DFT-r2SCAN run on HfNbNi₆ (space group P-6m2) finished: average Bader charge of Hf = 1.64 e, average Bader charge of Nb = 1.30 e, average Bader charge of Ni = -0.49 e
DFT-r2SCAN run on BaMg₄In₈ (space group I4/mmm) finished: average Bader charge of Ba = 1.18 e, average Bader charge of Mg = 1.41 e, average Bader charge of In = -0.85 e
DFT-r2SCAN run on LaFeAl₁₁ (space group C2/m) finished: average Bader charge of La = 1.27 e, average Bader charge of Fe = -2.01 e, average Bader charge of Al = 0.07 e
r2SCAN+U run on La4Co3O10 (space group Fmm2) finished: average Bader charge of La = 2.14 e, average Bader charge of Co = 1.49 e, average Bader charge of O = -1.30 e